Crystal & Space group & Case & Theory & Result \\
\hline
4H-SiC & P63mc & Co on Si's site, 4H polytype, charge -2, spin 3/2, on the hexagonal site of Si, about C3v symmetry, nucleus: C with 4 Si at 1.87 to 1.91 Å, 4.78 Å from the atom with the most spin, mean of 3 alike & DD-PBE0 on HSE06 geometries & A_iso(¹³C) 1.72 MHz; ¹³C anisotropic hyperfine parameter b (A∥ = a + 2b) 0.26 MHz; Voronoi atomic spin population ρ 0.004 electrons \\
C & Fd-3m & As on C's site next to a vacancy of C, charge 0, spin 1/2, about C2h symmetry, nucleus: C with 4 C at 1.54 to 1.56 Å, 1.54 Å from the atom with the most spin, mean of 4 alike & HSE06 hybrid DFT & A_iso(¹³C) -6.00 MHz; ¹³C anisotropic hyperfine parameter b (A∥ = a + 2b) 0.69 MHz; Voronoi atomic spin population ρ 0.000 electrons; s-orbital spin population in the atom's PAW sphere -0.001 electrons; Np↑ − Np↓ in the atom's PAW sphere -0.002 electrons \\